- TiNbTa4 [F-43m]: MACE-MPA-0 (machine-learned potential) modulus of rigidity (Hill average) 52.89 GPa, E_Hill 144.0 GPa, C11 237.7 GPa, C12 140.6 GPa, C44 56.02 GPa, polycrystalline Poisson's ratio ν (Hill average) 0.361
- In4BiP3 [P-43m]: DFT-PBEsol modulus of rigidity (Hill average) 25.48 GPa, E_Hill 66.32 GPa, ω_max(Γ) of the simulation cell 286.6 cm^-1, mixing energy relative to InP and InBi in the F-43m structure 67.82 meV atom⁻¹, polycrystalline Poisson's ratio ν (Hill average) 0.301, speed of sound (longitudinal, polycrystalline) 3.999 km s⁻¹
- Mg3BN3 [P4/mmm]: DFT-PBEsol modulus of rigidity (Hill average) 50.70 GPa, E_Hill 133.2 GPa, C11 277.4 GPa, C12 21.68 GPa, C13 51.52 GPa
- Hf2MoCu [P4/mmm]: PET-MAD-S 1.6 (machine-learned potential) modulus of rigidity (Hill average) 50.44 GPa, E_Hill 133.4 GPa, C11 192.4 GPa, C12 118.1 GPa, C13 82.36 GPa, C33 184.0 GPa
- ordered GeS0.6Se0.4 [R-3m]: PET-MAD-S 1.6 (machine-learned potential) modulus of rigidity (Hill average) 35.70 GPa, E_Hill 88.59 GPa, C11 101.9 GPa, C12 27.40 GPa, C13 42.07 GPa, C33 85.75 GPa
- W2TiCuAl8 [P312]: MACE-MPA-0 (machine-learned potential) modulus of rigidity (Hill average) 61.16 GPa, E_Hill 160.2 GPa, C11 206.1 GPa, C12 111.5 GPa, C13 93.84 GPa, C33 251.1 GPa
- AsSBr [P-1]: PET-OMat-S+D3(BJ) (machine-learned potential) (remark: doubtful: the cell is unstable against strain in DFT) modulus of rigidity (Hill average) 8.89 GPa, E_Hill 23.36 GPa, polycrystalline Poisson's ratio ν (Hill average) 0.313
- ScYN2 [Pmm2]: PET-OMat-S (machine-learned potential) modulus of rigidity (Hill average) 127.8 GPa, E_Hill 306.7 GPa, polycrystalline Poisson's ratio ν (Hill average) 0.199, speed of sound (longitudinal, polycrystalline) 8.168 km s⁻¹, vt (polycrystal) 5.005 km s⁻¹, θD from elastic constants 696.6 K
- CrVO4-type InPO4 [Cmcm]: DFT (r2SCAN) modulus of rigidity (Hill average) 58.13 GPa, E_Hill 146.4 GPa, polycrystalline Poisson's ratio ν (Hill average) 0.260, speed of sound (longitudinal, polycrystalline) 6.125 km s⁻¹, vt (polycrystal) 3.489 km s⁻¹
- Y3Ag4InO8 [R-3m]: MACE-MPA-0 (machine-learned potential) modulus of rigidity (Hill average) 30.06 GPa, E_Hill 81.75 GPa, polycrystalline Poisson's ratio ν (Hill average) 0.360
- YNi2Cu4 [I4/mmm]: SevenNet-l3i5 (machine-learned potential) modulus of rigidity (Hill average) 40.05 GPa, E_Hill 108.3 GPa, C11 162.5 GPa, C12 118.3 GPa, C13 78.39 GPa, C33 220.2 GPa
- NiAg2In [I4/mmm]: MACE-MPA-0 (machine-learned potential) modulus of rigidity (Hill average) 19.71 GPa, E_Hill 55.44 GPa, C11 116.5 GPa, C12 113.9 GPa, C13 77.70 GPa, C33 123.3 GPa
- CsRbH4N2 [Pm]: PET-OMAD-S (machine-learned potential) modulus of rigidity (Hill average) 8.79 GPa, E_Hill 21.37 GPa, polycrystalline Poisson's ratio ν (Hill average) 0.215, speed of sound (longitudinal, polycrystalline) 2.722 km s⁻¹, vt (polycrystal) 1.640 km s⁻¹, θD from elastic constants 214.7 K
- Al6PAs5 [P-4m2]: PET-OMat-S (machine-learned potential) modulus of rigidity (Hill average) 40.84 GPa, E_Hill 102.5 GPa, C11 132.3 GPa, C12 26.33 GPa, C13 50.97 GPa, C33 106.6 GPa
- Rb3AuC4N4 [R3c]: PET-OMat-S (machine-learned potential) modulus of rigidity (Hill average) 3.88 GPa, E_Hill 10.82 GPa, C11 24.65 GPa, C12 18.71 GPa, C13 11.82 GPa, C33 21.48 GPa
- ordered Ba0.75Sr0.25Si2 [R32]: DFT (r2SCAN) modulus of rigidity (Hill average) 38.67 GPa, E_Hill 95.06 GPa, ω_max(Γ) of the simulation cell 373.1 cm^-1, mixing energy relative to BaSi2 and SrSi2 in the P4332 structure 1.340 meV atom⁻¹, polycrystalline Poisson's ratio ν (Hill average) 0.229, speed of sound (longitudinal, polycrystalline) 5.232 km s⁻¹